Calculated properties

r²SCAN+rVV10 predicts that initially bare Si-Co-Si-trilayer-terminated CoSi2(111) after adsorption of 8.2 S per nm² (cell area 1.10 nm²) (remark: a rebuilt layer, which a real surface needn't reach; from a provisional projection) has a pre-modification mean ICOHP of the back bonds to Co that survive, at surface Si that becomes bonded to 1 added S of -2.43 eV and an average Si-Co back-bond ICOHP after surface modification (unbroken bonds, surface Si with 1 added S) of -1.91 eV.